DFT results

compound; case; method; remark; closest bonding distance of adsorbate N to surface Si [angstrom]
Ta(NtBu)(NEt2)3 adsorbed on bare NiSi(010), in the setting Pnma, whose b is the shortest axis; molecular adsorption, coverage 0.44 nm⁻²; vdW-DF2; "the slab relaxes otherwise than in r2SCAN+rVV10; the thin slab distorts; the surface is metastable, as it has a lower form"; 2.13